DFT results

Within HSE, AuInSe2 in R-3m is found to have a density of 7.041 g/cm³, a mean distance to the nearest neighbour of 2.493 Å, a lattice constant a of 4.089 Å, a lattice constant c of 22.95 Å and a mean distance from the In site to its 6 nearest neighbours of 2.754 Å.
hexagonal AlAuHf in P-6m2 was studied in r²SCAN, where its density equals 12.44 g/cm³, its mean distance to the nearest neighbour equals 2.699 Å, its lattice constant a equals 4.411 Å, its lattice constant c equals 3.189 Å and its shortest distance from Au to another atom equals 2.547 Å.
monoclinic Au2AgPd3O6 in P2/m was studied in r²SCAN, where its density equals 9.233 g/cm³, its mean distance to the nearest neighbour equals 2.052 Å, its lattice constant a equals 4.525 Å, its lattice constant b equals 5.358 Å, its lattice constant c equals 6.955 Å and its β of the conventional cell equals 102.0 °.
Within r²SCAN, tetragonal ZnCa2Ba in P4/mmm is found to have a density of 3.129 g/cm³, a mean distance to the nearest neighbour of 3.360 Å, a lattice constant a of 3.807 Å, a lattice constant c of 10.36 Å and a mean distance from the Zn site to its 8 nearest neighbours of 3.211 Å.